The point defect Mo_Nb (site 2 of 3) in TaNbC2 (P1) (1 in every 6 substituted) was studied in DFT (PBEsol), where its lattice parameter along the a axis equals 3.137 Å, its lattice constant b equals 5.432 Å, its c lattice constant equals 8.298 Å, its ⟨d⟩ from the doped site to its 6 NNs equals 2.219 Å and its lattice volume change on a per-atom basis equals -0.661 %. The point defect P_S in In4TeSe2S (P3m1) (1 in every 4 substituted) was studied in PBE+D3(BJ), where its lattice parameter along the a axis equals 4.083 Å, its c lattice constant equals 16.69 Å, its ⟨d⟩ from the doped site to its 3 NNs equals 2.544 Å and its lattice volume change on a per-atom basis equals -0.472 %. The point defect K_Ba (site 1 of 2) in Ba3ZrSn2O9 (P4/mmm) (1 in every 6 substituted) was studied in DFT (PBEsol), where its lattice parameter along the a axis equals 4.156 Å, its c lattice constant equals 12.42 Å, its ⟨d⟩ from the doped site to its 12 NNs equals 2.975 Å and its lattice volume change on a per-atom basis equals -0.242 %. Sc3In2AlN6 (Cm) was studied in DFT (PBEsol), where its lattice parameter along the a axis equals 10.43 Å, its lattice constant b equals 3.174 Å and its c lattice constant equals 9.014 Å. Measurements on W2B (I4/mcm) find a = 5.56, c = 4.74 Å (CuAl2 type (C16)). Within DFT (r2SCAN), W2B (I4/mcm) is found to have a lattice parameter along the a axis of 5.563 Å and a c lattice constant of 4.756 Å. Within DFT (PBE), the point defect Bi_Si (site 2 of 4) in Ti2PtNiSi4 (Pm) (12.5% Bi substitution) is found to have a lattice parameter along the a axis of 5.651 Å, a lattice constant b of 3.652 Å, a c lattice constant of 6.169 Å, a ⟨d⟩ from the doped site to its 9 NNs of 2.869 Å and a lattice volume change on a per-atom basis of 6.988 %. Within PBE+D3(BJ), the point defect Bi_Te (site 3 of 3) in Sb4S3Te3 (P1) (1 in every 9 substituted) is found to have a lattice parameter along the a axis of 4.077 Å, a lattice constant b of 7.052 Å, a c lattice constant of 9.851 Å, a ⟨d⟩ from the doped site to its 3 NNs of 3.005 Å and a lattice volume change on a per-atom basis of -0.429 %. The point defect Cd_Ga in InGaAlAs3 (P3m1) (1 in every 4 substituted) was studied in DFT (r2SCAN), where its lattice parameter along the a axis equals 4.123 Å, its c lattice constant equals 10.19 Å, its ⟨d⟩ from the doped site to its 4 NNs equals 2.619 Å and its lattice volume change on a per-atom basis equals 1.541 %. Within DFT (PBEsol), the point defect C_N (next to 4 Nb and 2 Ta) in Ta2NbN3 (Amm2) (1 in every 15 substituted) is found to have a lattice parameter along the a axis of 2.865 Å, a lattice constant b of 2.934 Å, a c lattice constant of 15.25 Å, a ⟨d⟩ from the doped site to its 6 NNs of 2.215 Å and a lattice volume change on a per-atom basis of 0.312 %. MoVS2Se2 (P-6m2) was studied in PBE+D3(BJ), where its lattice parameter along the a axis equals 3.216 Å and its c lattice constant equals 12.02 Å. In the lab, SnTe (Fm-3m) shows a = 6.313 Å (300 K) and a density of 6.45 g/cm³ (cubic). rocksalt SnTe (Fm-3m) was studied in DFT (PBEsol), where its lattice parameter along the a axis equals 6.292 Å, its mass density equals 6.569 g/cm^3, its mean nearest-neighbour distance equals 3.146 Å and its average nearest-neighbor distance around Sn (CN = 6) equals 3.146 Å. Within DFT (PBEsol), the point defect Sn_Ta (site 2 of 2) in NaLiTa2O6 (R3) (1 in every 8 substituted) is found to have a lattice parameter along the a axis of 5.353 Å, a c lattice constant of 13.81 Å, a ⟨d⟩ from the doped site to its 6 NNs of 2.051 Å and a lattice volume change on a per-atom basis of 0.807 %. WMoN2 (P3m1) was studied in DFT (PBEsol), where its lattice parameter along the a axis equals 2.906 Å and its c lattice constant equals 6.321 Å. When SnO (P4/nmm) is measured, a = 3.796 Å (litharge type (B10)) and the density is 6.45 g/cm³ (given as specific gravity). Within PBE+D3(BJ), α-SnO is found to have a lattice parameter along the a axis of 3.838 Å, a c lattice constant of 4.748 Å, a mass density of 6.397 g/cm^3, a mean nearest-neighbour distance of 2.243 Å and an average spacing between adjacent layers of 4.747 Å. The point defect Sb_Zn (site 2 of 2) in MgZn3Te4 (Pmm2) (1 in every 12 substituted) was studied in DFT (r2SCAN), where its lattice parameter along the a axis equals 4.418 Å, its lattice constant b equals 8.745 Å, its c lattice constant equals 6.356 Å, its ⟨d⟩ from the doped site to its 4 NNs equals 3.047 Å and its lattice volume change on a per-atom basis equals 2.909 %. The point defect P_S (site 1 of 3) in NbWS3Te (P3m1) (1 in every 12 substituted) was studied in PBE+D3(BJ), where its lattice parameter along the a axis equals 3.257 Å, its c lattice constant equals 12.65 Å, its ⟨d⟩ from the doped site to its 3 NNs equals 2.420 Å and its lattice volume change on a per-atom basis equals 1.119 %. The point defect La_Ce in ceria (CeO2) (1 in every 8 substituted) was studied in DFT (PBE), where its lattice parameter along the a axis equals 5.497 Å, its ⟨d⟩ from the doped site to its 8 NNs equals 2.468 Å and its lattice volume change on a per-atom basis equals 1.849 %. Within PBE+D3(BJ), the point defect I_Se (next to 3 W) in TaWS2Se2 (P3m1) (1 in every 8 substituted) is found to have a lattice parameter along the a axis of 3.297 Å, a c lattice constant of 12.32 Å, a ⟨d⟩ from the doped site to its 3 NNs of 2.746 Å and a lattice volume change on a per-atom basis of 0.139 %. Within DFT (r2SCAN), N substituting for O in alpha-AgGaO2 (R-3m) (1 in 14) is found to have a lattice parameter along the a axis of 3.000 Å, a c lattice constant of 18.52 Å, a ⟨d⟩ from the doped site to its 4 NNs of 1.982 Å and a lattice volume change on a per-atom basis of -0.026 %. Mo4S3Se4Te (P3m1) was studied in PBE+D3(BJ), where its lattice parameter along the a axis equals 3.256 Å and its c lattice constant equals 25.18 Å. Within DFT (r2SCAN), Cu2Al3 (I4/mmm) is found to have a lattice parameter along the a axis of 2.737 Å and a c lattice constant of 18.36 Å. Within DFT (PBEsol), the point defect In_Cd (site 1 of 2) in CdZnTe2 (P3m1) (1 in every 8 substituted) is found to have a lattice parameter along the a axis of 4.444 Å, a c lattice constant of 14.67 Å, a ⟨d⟩ from the doped site to its 4 NNs of 2.873 Å and a lattice volume change on a per-atom basis of 1.083 %. Within PBE+D3(BJ), Nb substituting for W in WMoS2Se2 (P3m1) (1 in 4) is found to have a lattice parameter along the a axis of 3.245 Å, a c lattice constant of 12.23 Å, a ⟨d⟩ from the doped site to its 6 NNs of 2.498 Å and a lattice volume change on a per-atom basis of -0.649 %. A sheet of SnSe2 was studied in DFT (PBE), where its lattice parameter along the a axis equals 3.869 Å, its mean nearest-neighbour distance equals 2.746 Å, its thickness excluding van der Waals radii equals 3.192 Å and its average nearest-neighbor distance around Se (CN = 3) equals 2.746 Å. HfTi2SiO8 (Pm) was studied in DFT (PBEsol), where its lattice parameter along the a axis equals 4.545 Å, its lattice constant b equals 2.953 Å, its c lattice constant equals 9.145 Å and its β (conventional cell) equals 90.80 deg. Within DFT (r2SCAN), HfTiO4 (P2_1/m) is found to have a lattice parameter along the a axis of 6.182 Å, a lattice constant b of 3.860 Å and a c lattice constant of 9.312 Å. Within DFT (r2SCAN), the point defect Si_Al in Sc2InAlO6 (R3) (1 in every 4 substituted) is found to have a lattice parameter along the a axis of 5.248 Å, a c lattice constant of 14.02 Å, a ⟨d⟩ from the doped site to its 6 NNs of 1.831 Å and a lattice volume change on a per-atom basis of 0.594 %. Experiment gives Ni2MnSn (Fm-3m) a = 6.059 Å (D0_3). Heusler Ni2MnSn (Fm-3m) was studied in DFT (PBE), where its lattice parameter along the a axis equals 6.058 Å, its mass density equals 8.694 g/cm^3, its mean nearest-neighbour distance equals 2.623 Å and its shortest interatomic distance equals 2.623 Å. Within DFT (LDA), Au2AgSn (P-6m2) is found to have a lattice parameter along the a axis of 4.155 Å and a c lattice constant of 5.502 Å. ZrV2CN2 (P3m1) was studied in DFT (r2SCAN), where its lattice parameter along the a axis equals 3.053 Å and its c lattice constant equals 7.381 Å. Within PBE+D3(BJ), TaWMo2Se8 (Pmm2) is found to have a lattice parameter along the a axis of 3.318 Å, a lattice constant b of 12.62 Å and a c lattice constant of 5.754 Å. The point defect O_C in MgZrInC (P-6m2) (1 in every 8 substituted) was studied in DFT (r2SCAN), where its lattice parameter along the a axis equals 3.372 Å, its c lattice constant equals 14.79 Å, its ⟨d⟩ from the doped site to its 6 NNs equals 2.342 Å and its lattice volume change on a per-atom basis equals -1.018 %.